Zn3Hg3SeTe5 (space group Pmm2) / PBEsol / Hill-averaged shear modulus G_H: 17.67 GPa / Hill-averaged Young's modulus: 47.12 GPa / Hill-averaged Poisson ratio: 0.333 / polycrystalline P-wave velocity: 3.186 km s⁻¹ / transverse elastic wave velocity in the polycrystal: 1.593 km s⁻¹ / Debye temperature (elastic): 171.0 K
Ge2 Ni3 Ru1 (space group #99) / PET-OMat-S (machine-learned potential) / Hill-averaged shear modulus G_H: 29.04 GPa / Hill-averaged Young's modulus: 82.77 GPa / single-crystal elastic constant C11: 193.8 GPa / single-crystal elastic constant C12: 192.6 GPa / single-crystal elastic constant C13: 147.2 GPa / single-crystal elastic constant C33: 300.8 GPa
Cu4 In1 Lu1 (space group #216) / PET-OMat-S (machine-learned potential) / Hill-averaged shear modulus G_H: 54.25 GPa / Hill-averaged Young's modulus: 137.6 GPa / single-crystal elastic constant C11: 154.7 GPa / single-crystal elastic constant C12: 70.86 GPa / single-crystal elastic constant C44: 64.48 GPa / Hill-averaged Poisson ratio: 0.268
Al1 Ca1 Cu2 Ga1 (space group #119) / PET-OMAD-S (machine-learned potential) / Hill-averaged shear modulus G_H: 31.06 GPa / Hill-averaged Young's modulus: 81.68 GPa / single-crystal elastic constant C11: 111.9 GPa / single-crystal elastic constant C12: 40.66 GPa / single-crystal elastic constant C13: 62.18 GPa / single-crystal elastic constant C33: 112.1 GPa
Cu1 Hf1 Ni2 (space group #139) / MACE-MPA-0 (machine-learned potential) / Hill-averaged shear modulus G_H: 69.86 GPa / Hill-averaged Young's modulus: 183.8 GPa / single-crystal elastic constant C11: 226.5 GPa / single-crystal elastic constant C12: 117.4 GPa / single-crystal elastic constant C13: 142.4 GPa / single-crystal elastic constant C33: 239.9 GPa
Hg3 S2 Te2 Zn1 (space group #160) / PET-MAD-S 1.6 (machine-learned potential) / Hill-averaged shear modulus G_H: 15.35 GPa / Hill-averaged Young's modulus: 41.51 GPa / single-crystal elastic constant C11: 72.36 GPa / single-crystal elastic constant C12: 34.53 GPa / single-crystal elastic constant C13: 31.15 GPa / single-crystal elastic constant C33: 82.19 GPa
Ag2 K1 Mg2 Rb1 Te4 (space group #21) / SevenNet-l3i5+D3(BJ) (machine-learned potential) / Hill-averaged shear modulus G_H: 8.79 GPa / Hill-averaged Young's modulus: 23.46 GPa / ω_max(Γ) of the simulation cell: 235.7 1/cm / mixing energy relative to RbMgAgTe2 and KMgAgTe2 in the I-4m2 structure: 0.823 meV atom⁻¹ / Hill-averaged Poisson ratio: 0.334 / polycrystalline P-wave velocity: 2.668 km s⁻¹
NaAgTiF6 (space group P312) / BEEF-vdW / Hill-averaged shear modulus G_H: 9.86 GPa / Hill-averaged Young's modulus: 26.66 GPa / single-crystal elastic constant C11: 51.87 GPa / single-crystal elastic constant C12: 31.96 GPa / single-crystal elastic constant C13: 17.30 GPa